According to r2SCAN+rVV10//rev-vdW-DF2, HCOOH* → COOH* + H* on Ru(0001) with 1.9 nm⁻² of preadsorbed 1,3-cyclohexadiene (1.59 nm² cell, chd: 1,3-cyclohexadiene) (remark: the same calculation in rev-vdW-DF2 missed its lab check on clean surfaces' barriers; any barrier to entering the layer is left out) has a transition-state energy referenced to the vapor-phase reactant of -0.70 eV.
According to optB88-vdW//rev-vdW-DF2, the dissociation of adsorbed RhCl(PF3)2 into adsorbed Rh(PF3)2 and Cl on CH3-precovered Rh(211) (7.9 CH3 per nm²) (lateral cell area: 1.78 nm²) (remark: the same calculation in rev-vdW-DF2 missed its lab check on clean surfaces' barriers; the barrier may be too high, as the path starts above the reactants' lowest state; the saddle has no imaginary mode on a rigid slab; the layer rearranges into a higher form than its reference, and a lower one may exist; the search may have missed a lower arrangement of the layer) has a transition-state energy referenced to the vapor-phase reactant of -0.20 eV.